Calculated properties

PtPdSi2 (space group Pmc21), (010) surface, 12.0 Å film by PBEsol -> calculated band gap 0.0 eV
Au3SnSb2 (space group Fmmm) by TM -> calculated band gap 0.0 eV